Calculated properties

r²SCAN+rVV10 gives TlPmSiS4 (P21/m) a mean Bader basin volume (Tl) of 30.2 Å³, a mean Bader basin volume (Pm) of 18.3 Å³, a mean Bader basin volume (Si) of 5.3 Å³ and a mean Bader basin volume (S) of 29.6 Å³.

r2SCAN meta-GGA predicts that Sc2SbN (P4/nmm) has a mean Bader basin volume (Sc) of 10.7 Å³, a mean Bader basin volume (Sb) of 39.1 Å³ and a mean Bader basin volume (N) of 14.4 Å³.

r2SCAN meta-GGA predicts that Sc4C5 (Pbam) has a mean Bader basin volume (Sc) of 10.3 Å³ and a mean Bader basin volume (C) of 14.9 Å³.

r2SCAN meta-GGA gives La2Ir4As3P (P-4m2) a mean Bader basin volume (La) of 19.9 Å³, a mean Bader basin volume (Ir) of 20.0 Å³, a mean Bader basin volume (As) of 16.2 Å³ and a mean Bader basin volume (P) of 14.7 Å³.

r2SCAN meta-GGA predicts that Ba2Sr3Ca5 (C2/c) has a mean Bader basin volume (Ba) of 48.8 Å³, a mean Bader basin volume (Sr) of 46.7 Å³ and a mean Bader basin volume (Ca) of 56.8 Å³.

r²SCAN+rVV10 gives Na3MnTi2Te6 (C2/m) a mean Bader basin volume (Na) of 9.9 Å³, a mean Bader basin volume (Mn) of 13.6 Å³, a mean Bader basin volume (Ti) of 11.7 Å³ and a mean Bader basin volume (Te) of 42.5 Å³.

r2SCAN meta-GGA predicts that KSrF3 (Pnma) has a mean Bader basin volume (K) of 20.4 Å³, a mean Bader basin volume (Sr) of 17.1 Å³ and a mean Bader basin volume (F) of 18.9 Å³.

r2SCAN meta-GGA gives HfRu6Al5 (Immm) a mean Bader basin volume (Hf) of 11.5 Å³, a mean Bader basin volume (Ru) of 21.3 Å³ and a mean Bader basin volume (Al) of 5.5 Å³.

r2SCAN meta-GGA gives ZrPd5Au6 (Cmmm) a mean Bader basin volume (Zr) of 12.2 Å³, a mean Bader basin volume (Pd) of 15.7 Å³ and a mean Bader basin volume (Au) of 18.0 Å³.

r2SCAN meta-GGA predicts that Mg3Pt2AuGa3 (P-62m) has a mean Bader basin volume (Mg) of 5.8 Å³, a mean Bader basin volume (Pt) of 29.3 Å³, a mean Bader basin volume (Au) of 26.0 Å³ and a mean Bader basin volume (Ga) of 16.8 Å³.

r²SCAN+rVV10 gives RhS4 (P21/c) a mean Bader basin volume (Rh) of 13.9 Å³ and a mean Bader basin volume (S) of 20.5 Å³.

r²SCAN+rVV10 gives Cs2PaI2Br4 (C2/m) a mean Bader basin volume (Cs) of 39.8 Å³, a mean Bader basin volume (Pa) of 21.1 Å³, a mean Bader basin volume (I) of 50.3 Å³ and a mean Bader basin volume (Br) of 40.0 Å³.

r2SCAN meta-GGA predicts that K3Al(PO4)2 (C2/m) has a mean Bader basin volume (K) of 17.6 Å³, a mean Bader basin volume (Al) of 3.2 Å³, a mean Bader basin volume (P) of 2.7 Å³ and a mean Bader basin volume (O) of 14.7 Å³.

r2SCAN meta-GGA gives BaCaHg2F8 (I-4m2) a mean Bader basin volume (Ba) of 22.6 Å³, a mean Bader basin volume (Ca) of 11.8 Å³, a mean Bader basin volume (Hg) of 17.9 Å³ and a mean Bader basin volume (F) of 14.0 Å³.

r²SCAN+U gives Na2CaNpO4 (P2/m) a mean Bader basin volume (Na) of 8.6 Å³, a mean Bader basin volume (Ca) of 11.7 Å³, a mean Bader basin volume (Np) of 16.8 Å³ and a mean Bader basin volume (O) of 16.9 Å³.

r2SCAN meta-GGA gives CrRu2Ir (P4/mmm) a mean Bader basin volume (Cr) of 9.3 Å³, a mean Bader basin volume (Ru) of 14.2 Å³ and a mean Bader basin volume (Ir) of 16.8 Å³.